First-principles data

- α-cristobalite SiO2(101) slab bearing 4.9 single silanols (≡Si-OH) per square nanometer of surface, band of the O-H stretch of weakly hydrogen-bonded OH bonded to Si and Zn (one mode per cell) at the reacting site before the step Zn-O-H* + HfCl4 → Zn-O-HfCl3* + HCl (earlier: ZnMe2 binds at O-H and loses Me as CH4, then H2O replaces the grafted group's Me with OH, releasing CH4), supercell cross-section 1.6 nm²: r2SCAN+rVV10 (remark: such values missed their lab check in r2SCAN+rVV10) harm. freq. 3673 cm^-1, ω_harm (D in place of H) 2676 cm^-1
- α-Al2O3(0001) (hydroxylated, bridging OH: 15.3 nm⁻²), loss peak (mostly the antisymmetric C-H stretch of CH3 bonded to Si) in the infrared difference spectrum (after less before, reacting groups only, field normal to the surface, 20 cm-1 line width) of the step O-SiMe3* + ZnEt2 → O-ZnEt* + SiMe3Et (earlier: SiMe3(NMe2) binds at O-H and loses NMe2 as HNMe2), supercell cross-section 1.4 nm²: r2SCAN+rVV10 (remark: such values missed their lab check in r2SCAN+rVV10; the product may have lower forms) harm. freq. 3081 cm^-1
- amorphous InGaZnO4 with a surface OH density of 6.9 nm⁻², band of the skeletal bend at OH bonded to Ga and In (mixed with the skeletal bend at C bonded to three C and N; In-O stretch of OH bonded to Ga and In; one mode per cell) at the reacting site before the step O-SiH2(NHtBu)* + H2O → O-SiH2(OH)* + tBuNH2 (earlier: SiH2(NHtBu)2 binds at O-H and loses NHtBu as tBuNH2), supercell cross-section 1.2 nm²: DFT-PBEsol (remark: such values missed their lab check in r2SCAN+rVV10; one small patch, and a learned potential made the glass; less sure, as it couples to atoms that were held) harm. freq. 348 cm^-1
- zinc-blende InP (space group F-43m), C on P's site next to Sn on In's site, charge 0, C3v symmetry, local vibrational mode: the 2nd highest of 2, 2-fold degenerate: RPBE at r2SCAN's lattice ω_harm (64-site cell, 1 k-point) 499 cm^-1
- 2H-Se2W, (V_Se + H_i) complex, 2H polytype, at the measured lattice, charge 0, Cs symmetry, local vibrational mode: the highest of 3: RPBE harm. freq. 1178 cm^-1
- wurtzite AlN, (C_N + H_i) complex, charge +4, C1 symmetry, local vibrational mode: the 3rd highest of 4, a bend or wag of H across its bond to C: DFT (r2SCAN) (remark: the structure may be metastable in r2SCAN) harm. freq. 1149 cm^-1, ω_harm (¹²C → ¹³C at the defect's C) 1145 cm^-1, harmonic LVM frequency for ¹⁵N instead of ¹⁴N at one nitrogen located 1.64 Å from the defect carbon 1147 cm^-1
- bixbyite In2O3, (Si_In + O_i) complex, charge -1, C1 symmetry, local vibrational mode: the 3rd highest of 6 found about its light atoms, mainly a stretch of O-Si: DFT (r2SCAN) (remark: its lab check passed, but had no case like this; further local modes may be missing) harm. freq. 881 cm^-1, harmonic frequency with the defect's ²⁸Si replaced by ³⁰Si 871 cm^-1, ω_harm (¹⁶O→¹⁸O, one O at 1.65 Å from defect Si) 852 cm^-1
- HfZrO4 (space group Pc), N on O's site next to Y on Hf's site, polar orthorhombic phase, Hf and Zr in alternate (001) planes, charge +2, at a 3-fold site of O, C1 symmetry, local vibrational mode: the only one: PBEsol at r2SCAN's lattice (remark: its lab check passed, but had no case like this) harm. freq. 938 cm^-1
- 4H-CSi, (Mg_Si + O_C) complex, 4H polytype, charge -1, Cs symmetry, local vibrational mode: the only one, in a phonon gap: HSE06 at r2SCAN's lattice (remark: its lab check passed, but had no case like this) harm. freq. 667 cm^-1
- cubic C (space group Fd-3m), (N_C + Sn_C) complex, charge -1, Cs symmetry, local vibrational mode: the only one, an asymmetric C-N-C stretch: DFT (r2SCAN) harm. freq. 1578 cm^-1, harmonic vibrational frequency with the defect's ¹⁴N replaced by ¹⁵N 1549 cm^-1
- dimerized 2×1 (100) surface of Si0.5Ge0.5 with one hydrogen atom chemisorbed on each dimer atom, gain peak (mostly the rock of CH3 bonded to N) in the infrared difference spectrum (after less before, reacting groups only, field normal to the surface, 20 cm-1 line width) of the step Si-H* + Hf(NEtMe)4 → Si-Hf(NEtMe)3* + HNEtMe, supercell cross-section 1.2 nm²: r2SCAN+rVV10 (remark: one random arrangement of the alloy; the product may have lower forms) harm. freq. 1243 cm^-1
- Ir(111), with a quarter layer of O in fcc hollows (2×2), band of the symmetric Ru-C stretch of CH bonded to two C and Ru (one mode per cell) at the reacting site after the step RuCp2 → C10H9Ru* + H* (RuCp2 dissociates at a C-H bond of a ring), 1.0 nm² cell: r2SCAN+rVV10 (remark: such values missed their lab check in r2SCAN+rVV10; the product may have lower forms) harm. freq. 325 cm^-1, ω_harm (D in place of H) 308 cm^-1